Calculated properties

* NbV₂Ga₂ (space group C2/m), neutral Nb vacancy, 30-site supercell, all Δμ = 0 relative to the elemental phases: PET-OMat-S (machine-learned potential) formation energy 2.09 eV
* Cd₄ZnS₅(1 0 0) slab (space group Imm2), thickness t = 4.0 Å: SG4 calculated VBM–CBM gap 2.30 eV